Computed values

Sr2ZrTaO6 [Fm-3m], -1.5% uniaxial strain along [110], other dimensions held
functional: HSE06
calculated band gap: 0.00 eV